Calculated properties

At the DFT (PBEsol) level, V6WSi (Pm-3, no. 200) shows an E_f of -0.24 eV atom⁻¹.
At the vdW-DF3-opt1 level, YFBr2 (P63/mmc) shows an E_f of -2.94 eV atom⁻¹.